First-principles data

Formula  Case  Theory  Shortest bond from adsorbate C to surface Mo [Å]
SiPh(OMe)3 adsorbed on bare Mo(110)  coverage 0.65 per nm², intact  vdW-DF2  2.30